Calculated properties

[HSE06@PBE] Hg2SO4 [P2/c], -2.4% uniaxial strain along [010], other dimensions held: calculated smallest direct gap = 4.051 eV
[LDA] SrCdGe2As4 [P1]: calculated smallest direct gap = 0.208 eV
[HSE06] Pb₃Hg₅Te₈ (lead mercury telluride) [P3m1, No. 156]: calculated smallest direct gap = 0.433 eV
[HSE06] Cd2PbS3 [I4/mmm]: calculated smallest direct gap = 1.482 eV